{"compound": "Al₇Ag₂LaCa₂", "space_group": "R-3m", "method": "r2SCAN+rVV10", "remark": "doubtful: it includes the strain energy of another functional's geometry", "ΔE_mix vs. R-3m Ca₃Ag₂Al₇ and R-3m La₃Ag₂Al₇ [meV atom⁻¹]": -0.574}
{"compound": "Al₇Ag₂La₂Ca", "space_group": "R3m", "method": "HSE06", "remark": "doubtful: it includes the strain energy of another functional's geometry", "ΔE_mix vs. R-3m Ca₃Ag₂Al₇ and R-3m La₃Ag₂Al₇ [meV atom⁻¹]": 3.618}